Simulation summary

(11-20)-oriented SrHfP2 surface in R3m, 5.7 Å slab / PBEsol / electron affinity (EA) 3.5 eV
TaMo2W6 in Imm2 / r2SCAN / density 16.92 g/cm³ / average distance from each atom to its closest neighbor 2.733 angstrom / lattice parameter along the a axis 3.177 angstrom / lattice constant b 9.548 angstrom / cell length c 9.549 angstrom / average distance from W to its 8 nearest neighbors 2.753 angstrom
ordered YSc0.5In0.5N2 in Pmm2, point defect As_N (next to 3 In, 2 Sc and 1 Y), 1 in every 16 substituted / DD-RSH-CAM / theoretical largest Eg near the Fermi energy 1.277 eV / theoretical energy gap between occupied and unoccupied states 1.277 eV
(11-20)-oriented KCuSe surface in P63/mmc, 6.2 Å slab / HSE12s / electron affinity (EA) 2.3 eV
ordered Ga2AlP0.5Sb0.5Bi2 in P1 / r2SCAN / DOS within ~0.4 eV of EF 0.051 states/eV per atom / mixing energy relative to Ga4Al2PSb5 and Ga4Al2PBi5 in the R3 structure -1.227 meV per atom
FeNi14Si in P4/mmm / r2SCAN / lattice parameter along the a axis 4.938 angstrom / cell length c 6.937 angstrom
InAl5Sb6 in Pm, point defect Sn_Sb (site 6 of 6), 1 in every 12 substituted / PET-OMat-S (machine-learned potential) / energy of substitution 0.8 eV
HfPdCu in P4/mmm, (110) surface, 9.5 Å film / r2SCAN / DOS within ~0.2 eV of EF 0.501 states/eV per atom
InSe3 in P1 / SCAN0 / theoretical largest Eg near the Fermi energy 2.367 eV / theoretical energy gap between occupied and unoccupied states 2.367 eV
SrPdP in P-6m2, neutral point defect Vac_Sr, 24-atom supercell, elemental reference states / PET-OMAD-S (machine-learned potential) / E_form 3.7 eV
Ti7VC4 in R3m / optB88-vdW / DOS within ~0.4 eV of EF 0.671 states/eV per atom
K2HOBr in P21/m, (010) surface, 4.2 Å film / r²SCAN+D3(BJ)-ATM / VBM depth below vacuum 5.1 eV
ordered NbWS2.5Se1.5 in Pm, point defect P_Se (site 1 of 3), 1 in every 6 substituted / rVV10 / DOS within ~0.4 eV of EF 0.576 states/eV per atom
ordered In0.625Ga0.25Al0.125N in P3m1, point defect As_N (site 2 of 8), 1 in every 24 substituted / PBEsol+D3(BJ) (remark: doubtful: it includes the strain energy of another functional's geometry) / energy of substitution 2.1 eV
SrMg2Rh in Cmcm / SG4 / DOS within ~0.4 eV of EF 0.518 states/eV per atom
Ba2HgSb2 in Cmc21 / r²SCAN+SOC (remark: doubtful: it includes the strain energy of another functional's geometry) / formation energy per atom -1.0 eV atom⁻¹